First-principles data

| crystal | symmetry | theory | result |
|---|---|---|---|
| V2Hg2C | P-3m1 | DFT-r2SCAN | mean atomic volume 15 Å³ per atom |
| Pa(OH)5·H2O | Cm | DFT-HSE06 | calculated direct band gap 5.04 eV |
| ordered W0.75Mo0.25ZnAl2 | P2_1/m | r²SCAN+D4 | density ρ 8.06 g/cm^3; energy relative to competing phases 35 meV per atom; electronic DOS g(E_F) 0.11 per eV per atom |
| NiTh2N3 | Immm | r²SCAN+rVV10 | mean atomic volume 14 Å³ per atom |